DFT results

formula  case  functional  remark  internuclear distance r between the attacked phosphorus and the leaving oxygen [Å]  internuclear distance r between the attacked phosphorus and the nitrogen of the attacking molecule [Å]  N(molecule)–H(transferred) distance [Å]  O···H distance (leaving atom to transferred atom) [Å]
borophosphosilicate glass with a 3:2:14 molar ratio of boron to phosphorus to silicon (model composition Si28B6P4O75)  reaction P-O + NH3 → P-NH2 + H-O of one molecule with one P-O bond, at one 1.57 Å bond picked as typical, with the attacked P bonded to 4 O, and the leaving O to 1 P and 1 Si at an angle of 138° to the bond, with the molecule beside it, before it reacts  r²SCAN+rVV10  the glass is a bond-switching model; other bonds change too  1.55  3.57  1.03  4.24